Computed values

HSE06 hybrid DFT gives N on O's site next to Y on Al's site in α-Al2O3 (R-3c) (charge 0, spin 1/2, about C1 symmetry, nucleus: N with 3 Al at 1.88 to 1.99 Å and 1 Y at 2.31 Å, part of the defect and with the most spin) a ¹⁴N A-tensor eigenvalue of smallest magnitude of -17.1 MHz, a principal component of A(¹⁴N) with the second-largest magnitude of -17.3 MHz, a largest-magnitude principal value of the ¹⁴N hyperfine tensor of 98.8 MHz and a core-polarization contribution to the ¹⁴N isotropic hyperfine coupling constant of -38.0 MHz.

HSE06 hybrid DFT gives Be on Ga's site next to Be on Ga's site in wurtzite GaN (P63mc) (charge -1, spin 1/2, about Cs symmetry, nucleus: N with 4 Ga at 1.94 to 1.96 Å, 3.0 Å from the atom with the most spin, mean of 2 alike) a ¹⁴N A-tensor eigenvalue of smallest magnitude of 1.89 MHz, a principal component of A(¹⁴N) with the second-largest magnitude of 1.92 MHz, a largest-magnitude principal value of the ¹⁴N hyperfine tensor of 7.28 MHz and a core-polarization contribution to the ¹⁴N isotropic hyperfine coupling constant of -1.66 MHz.

HSE06 hybrid DFT gives Hf_Al–Li_Al in wurtzite AlN (charge +1, spin 1, about Cs symmetry, nucleus: N with 2 Al at 1.85 Å, 1 Li at 1.98 Å and 1 Hf at 1.99 Å, 3.22 Å from the atom with the most spin) a ¹⁴N A-tensor eigenvalue of smallest magnitude of 1.37 MHz, a principal component of A(¹⁴N) with the second-largest magnitude of 2.19 MHz, a largest-magnitude principal value of the ¹⁴N hyperfine tensor of 5.59 MHz and a core-polarization contribution to the ¹⁴N isotropic hyperfine coupling constant of -1.55 MHz.

HSE06 hybrid DFT predicts that Si_B–Va_B in c-BN (charge -1, spin 1/2, about Cs symmetry, nucleus: N with 2 B at 1.47 Å and 1 Si at 1.62 Å, 2.64 Å from the atom with the most spin) has a ¹⁴N A-tensor eigenvalue of smallest magnitude of 3.47 MHz, a principal component of A(¹⁴N) with the second-largest magnitude of 3.48 MHz, a largest-magnitude principal value of the ¹⁴N hyperfine tensor of 9.17 MHz and a core-polarization contribution to the ¹⁴N isotropic hyperfine coupling constant of -1.58 MHz.

HSE06 hybrid DFT gives a substitutional vanadium impurity at the silicon site in β-Si3N4 (charge 0, spin 1/2, about Cs symmetry, nucleus: N with 2 Si at 1.72 Å and 1 V at 1.87 Å, 1.87 Å from the atom with the most spin) a ¹⁴N A-tensor eigenvalue of smallest magnitude of -0.42 MHz, a principal component of A(¹⁴N) with the second-largest magnitude of -5.74 MHz, a largest-magnitude principal value of the ¹⁴N hyperfine tensor of -6.03 MHz and a core-polarization contribution to the ¹⁴N isotropic hyperfine coupling constant of -0.92 MHz.

HSE06 hybrid DFT gives N_i in monoclinic InGaZnO4 (P2/m) (Ga and Zn ordered in rows, charge 0, spin 1/2, about Cs symmetry, nucleus: N with 1 O at 1.34 Å, 1 Ga at 1.91 Å and 1 In at 2.18 Å, part of the defect and with the most spin) a ¹⁴N A-tensor eigenvalue of smallest magnitude of -6.97 MHz, a principal component of A(¹⁴N) with the second-largest magnitude of -9.64 MHz, a largest-magnitude principal value of the ¹⁴N hyperfine tensor of 107 MHz and a core-polarization contribution to the ¹⁴N isotropic hyperfine coupling constant of -38.4 MHz.

HSE06 hybrid DFT gives B_Si–C_N in sinoite (Si2N2O) (charge -1, spin 1/2, about C1 symmetry, nucleus: N with 3 Si at 1.72 to 1.73 Å, 2.83 Å from the atom with the most spin) a ¹⁴N A-tensor eigenvalue of smallest magnitude of 6.36 MHz, a principal component of A(¹⁴N) with the second-largest magnitude of 6.42 MHz, a largest-magnitude principal value of the ¹⁴N hyperfine tensor of 10.6 MHz and a core-polarization contribution to the ¹⁴N isotropic hyperfine coupling constant of -1.16 MHz.